{"formula": "amorphous InGaZnO4 with a surface OH density of 6.9 nm⁻²", "case": "surface Zn atom (bonded to 4 O; 1.9 Å below the adsorbate-free surface's top heavy atom) beside reacted SiCl4 (split into Cl3Si (on O) and Cl (on Ga)), areal coverage of 0.86 per square nanometer", "xc": "r²SCAN+rVV10", "remark": "one small patch, and a learned potential made the glass; the surface is metastable, as it has a lower form; other products may be lower", "min. Zn-O bond distance [angstrom]": 1.90, "length of the longest zinc–oxygen bond [angstrom]": 2.23}
{"formula": "periodic bulk crystal of LaF3", "sg": "P-3c1", "case": "etch reaction LaF3(s) + HCOOH(g) → LaF2(HCOO)(g) + HF(g)", "xc": "rev-vdW-DF2//r²SCAN+rVV10", "remark": "only r2SCAN+rVV10 has a lab check's verdict", "overall ΔE per removed atom [eV]": 3.80}